When cesium potassium bromide (Cs2KBr3) (P-3m1, no. 164) is calculated with r²SCAN (remark: doubtful), the hole effective mass mh* harmonically averaged over directions is 1.757 m0.

We ran r²SCAN on niobium tungsten ruthenium carbide (Nb2W2RuC5) (P3m1, no. 156) and found that its mean atomic volume is 10.7 Å3/atom.

We ran GGA-PBEsol on magnesium arsenide (MgAs2) (I4122, no. 98) (shear strain of +5.4% between the [110] and [001] directions) and found that its computed minimum vertical band gap is 0.688 eV.

We ran r²SCAN-L on copper zinc tin oxide (Cu2ZnSnO4) (C2/m, no. 12) (remark: doubtful: it includes the strain energy of another functional's geometry) and found that its formation energy per atom is -1.24 eV atom⁻¹.